Computed values

## NaSc2BiO6 (R3)
MACE-MPA-0 (machine-learned potential) results
volume per atom: 13.2 Å^3/atom

## PbSnTe$_{2}$ (R3m, rhombohedral), under uniaxial strain of +2.4% in the [1$\bar{1}$00] direction, other dimensions fixed
CHGNet 0.3.0 (machine-learned potential) results
lowest zone-centre optic mode frequency (negative when imaginary): 15.57 cm⁻¹

## Ir$_{4}$P$_{4}$Te$_{3}$S (R3, rhombohedral), -1.5% (0001) biaxial strain
PBEsol results
remark: without LO-TO splitting
maximum zone-center phonon frequency (no LO-TO splitting): 420 cm⁻¹

## Cu$_{2}$InGaS$_{4}$ (I$\bar{4}$, tetragonal), under uniaxial strain of +0.75% in the [110] direction
PET-OMAD-S (machine-learned potential) results
strain energy per atom: 0.245 meV/atom
tension-positive uniaxial stress: 0.553 GPa

## Cu$_{3}$BiTe$_{4}$ (I4/mmm, tetragonal)
PET-OMat-S (machine-learned potential) results
c$_{44}$: 12.58 GPa
Voigt-Reuss-Hill Poisson ratio ν$_{VRH}$: 0.344
longitudinal sound speed in the polycrystalline material: 3.429 km/s
S-wave velocity of the polycrystalline material: 1.672 km/s
Debye temperature Θ$_{D}$ from the average sound velocity: 192.3 K

## MgZn$_{3}$Se$_{2}$Te$_{2}$ (Pm, monoclinic)
HSE06 results
volume per atom: 26.9 Å^3/atom

## carbon (C) (Fd$\bar{3}$m, cubic), +3% (110) biaxial strain
HSEsol results
calculated bandgap: 4.86 eV
expt.: unstrained C (diamond II, Fd-3m): band gap = 5.47 eV

## Sn6Si3Ge (R3m), at 1.5 GPa
PBE0 results
calculated bandgap: 0.86 eV

## Ba$_{3}$SrPd$_{4}$Ag$_{2}$ (C2, monoclinic)
AM05 results
mean density of states in a window of roughly ±0.4 eV centred on E$_{F}$: 0.436 states/eV per atom
excess enthalpy over a mechanical mixture of Immm Sr$_{2}$Pd$_{2}$Ag and Immm Ba$_{2}$Pd$_{2}$Ag: 3.102 meV/atom

## ordered W$_{0.75}$Mo$_{0.25}$Se$_{2}$ (P$\bar{6}$m2, hexagonal)
HSE06 results
calculated smallest valence-to-conduction band gap at the same k-point: 1.646 eV

## Cd$_{3}$Zn$_{2}$S$_{4}$Se (R3m, rhombohedral)
LDA results
ΔH$_{f}$: -0.70 eV/atom

## delafossite ScCuO2 (R-3m), -2.4% uniaxial strain along [1-100]
r2SCAN results
static k value: 12.3